Computed values

| Crystal | Theory | Remark | Result |
|---|---|---|---|
| β-Ga2O3 twin boundary with twin plane (-312) | r²SCAN | a lower structure may exist | distance from the center of the largest interstitial hole to the nearest nucleus 2.12 Å |
| symmetric Σ17 (223) tilt boundary about [1-10] in rock-salt-structured TaC | r²SCAN | - | distance from the center of the largest interstitial hole to the nearest nucleus 2.00 Å |
| asymmetric [110] tilt grain boundary in fcc Cu with misorientation angle 24.7° and boundary planes (-6 6 5)/(-7 7 1) | r²SCAN | a lower structure may exist; may depend on the cell's size | maximum interstitial hole radius, hole centre to nearest atom centre 1.98 Å |
| (21-34) twin boundary in hcp zirconium | r²SCAN | r2SCAN puts another bulk phase lower; may depend on the cell's size; the boundary is a wide layer | distance from the center of the largest interstitial hole to the nearest nucleus 2.26 Å |
| [1-210] symmetric tilt grain boundary with (30-34) boundary plane in hcp Os | r²SCAN | - | distance from the center of the largest interstitial hole to the nearest nucleus 2.27 Å |
| the Σ3 (552)/(112)[1-10] asymmetric tilt grain boundary in bcc Fe | r²SCAN | r2SCAN probably overstates its magnetism | distance from the center of the largest interstitial hole to the nearest nucleus 1.84 Å |
| (20-23)-twin boundary in WC-prototype MoP | r²SCAN | - | distance from the center of the largest interstitial hole to the nearest nucleus 2.14 Å |
| Σ25 (430)[001] symmetric tilt grain boundary in fluorite CoSi2 | r²SCAN | may include another fault beside the boundary; a lower structure may exist; may depend on the cell's size | distance from the center of the largest interstitial hole to the nearest nucleus 2.46 Å |
| Σ3 (110)/(114)[1-10] ATGB in CsCl-type NiAl | r²SCAN | - | distance from the center of the largest interstitial hole to the nearest nucleus 1.99 Å |
| FCC Au grain boundary (Σ17, symmetric tilt, rotation axis [001], boundary plane (410)) | r²SCAN | - | distance from the center of the largest interstitial hole to the nearest nucleus 2.32 Å |
| the (32-52) twin boundary in hcp Ru | r²SCAN | - | distance from the center of the largest interstitial hole to the nearest nucleus 2.14 Å |
| the (104)[010] symmetric tilt grain boundary in C11b MoSi2 | r²SCAN | - | distance from the center of the largest interstitial hole to the nearest nucleus 2.10 Å |